Al₂CuAuTe₄ (I-42m, No. 121) | PET-OMAD-S+D3(BJ) (machine-learned potential) | bulk modulus 62 GPa